Calculated properties

Formula & Symmetry & System & Method & Remark & Result \\
\hline
zinc-blende GeSi & F-43m & W on Ge's site, ordered model, charge -2, no free-carrier scattering, 1e20 defects/cm³ & HSE06 (partly with r²SCAN force constants) + T-matrix and Boltzmann transport & the same calculation in r2SCAN missed its lab check on dopants that give free carriers; from a small supercell, whose images affect the defect strongly; the real, disordered material conducts heat much less well & mean inverse phonon lifetime at 0.5 THz from the defect mass difference alone 0.023 ns⁻¹; mean inverse phonon lifetime at 1 THz from the defect mass difference alone 0.49 ns⁻¹; mean inverse phonon lifetime at 1.5 THz from the defect mass difference alone 4.3 ns⁻¹; mean inverse phonon lifetime at 2 THz from the defect mass difference alone 50 ns⁻¹; mean inverse phonon lifetime at 3 THz from the defect mass difference alone 57 ns⁻¹; mean inverse phonon lifetime at 4 THz from the defect mass difference alone 36 ns⁻¹ \\
ZnInGaO$_{4}$ & R3m & substitutional Al impurity at the Zn site, ordered model, charge +1, no free-carrier scattering, 1e20 defects/cm³ & PBEsol (partly with r²SCAN force constants) + T-matrix and Boltzmann transport & the same calculation in r2SCAN missed its lab check on dopants that give free carriers; the real, disordered material conducts heat much less well & mean inverse phonon lifetime at 1.5 THz from the defect mass difference alone 0.18 ns⁻¹ \\
monoclinic Ga$_{2}$O$_{3}$ & - & substitutional Nb impurity at the Ga site, octahedral Ga site, charge +1, 1 unpaired electron, no free-carrier scattering, 1e20 defects/cm³ & r²SCAN + T-matrix and Boltzmann transport & this method missed its lab check on dopants that give free carriers; leaves out scattering by the defect's spin or reorientation; the longest shear waves are probably too slow & mean inverse phonon lifetime at 1 THz from the defect mass difference alone 0.0092 ns⁻¹ \\
wurtzite ZnO & P63mc & Pb on Zn's site, neutral, 1e20 defects/cm³ & PBEsol (partly with r²SCAN force constants) + T-matrix and Boltzmann transport & the same calculation in r2SCAN missed its lab check; the longest shear waves are probably too slow & mean inverse phonon lifetime at 0.5 THz from the defect mass difference alone 0.065 ns⁻¹; mean inverse phonon lifetime at 1 THz from the defect mass difference alone 1.4 ns⁻¹ \\